Simulation summary

Within PET-OMat-S (machine-learned potential), Rh₂Ni₂AsP (P4mm, no. 99) is found to have a lowest optical phonon at the zone centre (negative if imaginary) of 96.41 cm⁻¹.

wurtzite MgSe (P63mc) (+3.6% biaxial strain in the (11-20) plane) was studied in DD-r2SCANH, where its calculated band gap equals 4.08 eV. Experimentally, unstrained MgSe (zinc blende, F-43m) has a band gap of 4.05 eV (300 K).

LiMgGaO₃ (Imm2, no. 44) was studied in GGA-PBEsol, where its volume equals 8.9 Å³ per atom.

vanadium tetraphosphide (VP₄) (C2/c, no. 15) (-0.8% biaxial strain in the (100) plane) was studied in PET-OMat-S (machine-learned potential), where its lowest optical phonon at the zone centre (negative if imaginary) equals 94.15 cm⁻¹.

Within r²SCAN, Ca2N2S (C2/c) (+0.8% uniaxial strain along [010]) is found to have a lattice constant a of 13.68 Å, a lattice constant b of 3.955 Å, a lattice constant c of 6.722 Å, a density of 2.664 g/cm³, a mean distance to the nearest neighbour of 1.995 Å and a shortest distance from Ca to its first shell of neighbours of 2.353 Å.

Within HSE, ditantalum nitride (Ta₂N) (P6₃/mmc, no. 194) is found to have a density of states within about 0.2 eV of the Fermi level of 0.414 states/eV per atom.

Pb₃SnS₄ (C2/m, no. 12) (-0.75% biaxial strain in the (001) plane) was studied in SevenNet-l3i5 (machine-learned potential), where its energy relative to the unstrained cell equals 0.834 meV/atom and its mean in-plane stress, positive in tension equals -0.672 GPa.

HgZn₃SSe₃ (Cm, no. 8) was studied in PET-OMat-S (machine-learned potential), where its shear modulus (Hill average) equals 24.10 GPa, its Young's modulus (Hill average) equals 62.94 GPa, its Poisson's ratio (Hill average) equals 0.306, its longitudinal speed of sound in a polycrystal equals 3.894 km/s, its transverse speed of sound in a polycrystal equals 2.060 km/s and its elastic Debye temperature equals 236.6 K.

CuPt-type InGaP₂ was studied in HSE, where its calculated band gap equals 1.54 eV. In experiments on it, the band gap is 1.8 eV (spontaneously ordered sample, approximate value).

In₃GaAl₂Sb₆ (P3m1, no. 156) was studied in SCAN0, where its calculated band gap equals 1.06 eV.

Pb₄Se₃Te (Cmmm, no. 65) was studied in r²SCAN, where its lattice constant a equals 8.859 Å, its lattice constant b equals 12.55 Å, its lattice constant c equals 4.434 Å, its density equals 8.041 g/cm³ and its mean distance to the nearest neighbour equals 3.102 Å.

CsAcF₄ (P4/mmm, no. 123) (+3% uniaxial strain along [001], other dimensions held) was studied in HSE, where its calculated smallest direct gap equals 8.039 eV.